{"compound": "a-InGaO (In:Ga = 1:2)", "system": "O atom (bonded to 1 In and 2 Ga; 2.85 Å from the defect) at an O vacancy holding one H (charge -1; as H on metal; the missing O was bonded to 1 In and 3 Ga; nearest metals Ga at 1.7 Å, Ga at 1.9 Å, Ga at 2.2 Å, In at 2.5 Å and Ga at 3.4 Å)", "method": "r²SCAN", "remark": "such values missed their lab check; a learned potential made the glass; it may ionize in a larger cell; metals trap two of the electrons, and in HSE06 such forms are almost never as stable as charge +1", "oxygen-17 quadrupolar coupling C_Q [MHz]": 4.79, "ηQ": 0.33}
{"compound": "a-GaZnO (Ga:Zn = 2:1)", "system": "O atom (bonded to 1 Ga and 2 Zn at 1.82 to 1.98 Å), defect-free quenched configuration #3", "method": "r2SCAN with semicore states", "remark": "such values missed their lab check; a learned potential made the glass", "oxygen-17 quadrupolar coupling C_Q [MHz]": 4.81}